Q: What does DFT-HSE06 give for La on Hf's site next to Nb on Hf's site in monoclinic HfO2 [P21/c] (charge +1, spin 1/2, about C1 symmetry, nucleus: Hf with 7 O at 2.00 to 2.42 Å, 2.2 Å from the atom with the most spin) (remark: the isotropic part lacks core polarization)?
A: The isotropic component of the ¹⁷⁷Hf hyperfine tensor is -24.9 MHz and the ¹⁷⁷Hf anisotropic hyperfine parameter b (A∥ = a + 2b) is -1.02 MHz.

Task: estimate the DFT-HSE06 result for the (N_O–N_O) defect complex in ordered Hf0.5Zr0.5O2 [Pc] (polar orthorhombic phase, Hf and Zr in alternate (001) planes, charge +1, spin 1/2, on the O site with 1 Hf and 2 Zr at a mean 2.11 Å and the O site with 1 Hf and 2 Zr at a mean 2.11 Å, about C1 symmetry, nucleus: Hf with 6 O at 2.05 to 2.23 Å and 2 N at 2.16 to 2.90 Å, 2.16 Å from the atom with the most spin) (remark: the isotropic part lacks core polarization).
Answer: isotropic component of the ¹⁷⁷Hf hyperfine tensor -5.29 MHz and ¹⁷⁷Hf anisotropic hyperfine parameter b (A∥ = a + 2b) 0.73 MHz